Crystal	Symmetry	System	Functional	Remark	Result
Zr substituting for Al at the 180° domain wall on (21$\bar{3}$0) in wurtzite AlN	-	kinked IDB*, kink spacing 2½ cells, migrating by kink motion, charge state +1, one defect per 123 Å² of wall	LDA on r²SCAN+rVV10 geometries	not checked against measurements; uncorrected for its images' field, which can attract the wall	energy barrier for the domain wall to step through the defect in the easier direction 0.961 eV; E$_b$ (wall step through the defect, harder direction) 0.970 eV; E$_a$ for domain-wall motion past the defect (overall, easy direction) 1.541 eV; largest overall uphill energy for the domain wall to get past the defect, harder of the two directions 1.542 eV
vapor-phase ligand metathesis of NiCl$_2$ with GeH$_4$ giving NiHCl and GeH$_3$Cl	-	-	PW6B95-D3(BJ)//ωB97X-D3(BJ)	not checked against measurements; the saddle lies below the separated products	ΔH‡(298 K) relative to separated reactants on the triplet surface 61.8 kJ/mol
AlN (wurtzite), Mg content 16.7% and Hf content 16.7% of cation sites	-	biaxially strained (-1%) (0001) film, single Al$_{32}$Mg$_8$Hf$_8$N$_{48}$ SQS, coherent polarization reversal through the layered hexagonal phase	PBEsol	the same calculation in r2SCAN+rVV10 missed its lab check; real films switch at far lower fields	intrinsic switching field from the maximum slope of the energy path, forward 25.7 MV/cm; intrinsic coercive field from the maximum slope of the switching path, backward 25.2 MV/cm
GaN(10-10), with one NH2 on each top Ga and one H on each top N	-	etch step *Ga + *NH2 + HF(g) + NH3(g) → *Ga-F + NH3(g) + NH3(g) (HF turning NH2 into NH3, with NH3 as the proton's relay), 0.99 nm² cell	HSE06-D3(BJ)//r²SCAN+rVV10	not checked against measurements; a barrierless path may exist; a higher saddle may lie on the way; the saddle covers only a later part of the step; the saddle covers only part of the step	E$_a$,rev (from an intermediate) 0.15 eV
amorphous Ga$_2$O$_3$ (a-Ga$_2$O$_3$)	-	hydroxyl's H at interstitial H (charge +1)	HSE06 on r²SCAN geometries	such values missed their lab check, which had only other elements; a learned potential made the glass; some sites include a lasting rearrangement of the glass	magnitude of the ²H NQCC C_Q, 31-site average 0.241 MHz; min. absolute ²H QCC (C_Q, 31 sites) 0.142 MHz; ²H nuclear quadrupole coupling constant C_Q (absolute value, maximum over 31 sites) 0.295 MHz; 1σ variation over 31 sites in the unsigned ²H NMR quadrupolar coupling C_Q 0.045 MHz; magnitude of the ²H quadrupole coupling constant C_Q (e²qQ/h), mean of 26 sites whose O bonds to 2 Ga 0.243 MHz; magnitude of the ²H quadrupole coupling constant C_Q (e²qQ/h), mean of 5 sites whose O bonds to 3 Ga 0.231 MHz
one In atom adsorbed on 2% biaxially tensile-strained free-standing pristine monolayer 1H-WSe$_2$	-	-	r²SCAN+rVV10	not checked against measurements	through-sheet diffusion barrier from where the atom lands 4.45 eV
the reaction Ti(CH3CH(CH2)CH3)CpCl2* → TiCpCl2* + CH3CH(CH2)CH3* on Al-terminated γ-TiAl(110)	-	-	RPBE//rev-vdW-DF2	a lower path, on which other bonds change too, may exist	activation barrier relative to the adsorbed reactant 0.59 eV
Si vacancy near the interface of SiO2 on Si(001) under 1.5% biaxial tension	-	on the Si side, 2.1 Å from interface 1, site with 4 Si nearest neighbors, Fermi level at the Si valence band maximum, Si reservoir	HISS	one site in one model; the defect moves or rebonds away from this site; includes a wider rearrangement of the stack; its rebonding leaves an atom further out short of a bond; not checked against measurements	formation energy of the defect with charge q = -1 3.13 eV
a shorted capacitor of polar (Pca21) Hf0.5Zr0.5O2 (111) between Ir(111) electrodes	-	6 cation planes thick, ordered alloy, fcc Ir strained to fit the film, abrupt single-domain model, polarization counted from cubic fluorite, with 1/2 O added and 1/2 H added for each outermost cation at its top interface, polarized away from the top interface	r²SCAN+rVV10	the same calculation in HSE06 missed its lab check	Φ$_n$ (P pointing away from the interface) 2.59 eV; electron Schottky barrier height with polarization pointing toward the interface 2.33 eV; hole injection barrier at the electrode from which the polarization points away 2.01 eV; E$_F$ − E$_V$ at the interface that the polarisation points towards 2.26 eV
SiHOC(CH$_3$)(CHC(CH$_3$)(O))* on Pt(111)	-	-	rev-vdW-DF2	-	nearest-neighbour O_ads–Pt_surf distance 2.19 Å; nearest-neighbour C_ads–Pt_surf distance 2.12 Å; nearest-neighbour Si_ads–Pt_surf distance 2.31 Å; maximum C-C bond length within the adsorbate 1.53 Å; longest C-O bond length in the adsorbate 1.41 Å; d_O–Si of the adsorbed species 1.67 Å
HfO2	Pca21	Al on Hf's site next to N on O's site, charge -1, spin 1/2, on the O site with 3 Hf at a mean 2.10 Å, about C1 symmetry	DD-PBE0 on HSE06 geometries	the electron may be partly the host's own	spin population summed over all Al atoms 0.00 electrons; spin population summed over all Hf atoms -0.01 electrons; spin population summed over all N atoms 0.86 electrons; spin population summed over all O atoms 0.15 electrons
a-SiO$_2$ slab carrying 1.4 free OH per nm² of surface	-	etch step (*O)2SiF2 + HCl(g) → (*O)SiClF2 + *OH (HCl breaking the Si-O back bond; once the site has reacted with 1 HF), Si center, neighbors before reaction F (1.58 Å), F (1.58 Å), O (1.59 Å) and O (1.61 Å), scission of the 1.59 Å bond, 1.45 nm² cell	r²SCAN+rVV10	one patch of a glass that a learned potential made; one site of one small amorphous model; the surface is metastable, as it has a lower form	slab HOMO energy vs. vacuum before the reaction step -8.19 eV; E$_{LUMO}$ (slab, before reaction, vs. vacuum) -2.19 eV; change Δp in the outward component of the cell's electric dipole moment from the starting surface to the final state with products adsorbed -0.03 e Å